First-principles data

## amorphous InGaZnO4 (cooled at 270 K/ps), Ga atom (bonded to 4 O; 2.84 Å from the defect) at interstitial H (charge +1; as a hydroxyl; nearest metals In at 2.4 Å, In at 2.6 Å, Zn at 2.8 Å, Zn at 2.8 Å and Ga at 2.8 Å)
HSE06 on r2SCAN geometries results
remark: such values missed their lab check; a learned potential made the glass
nuclear quadrupole coupling constant C_Q of ⁷¹Ga: 15.9 MHz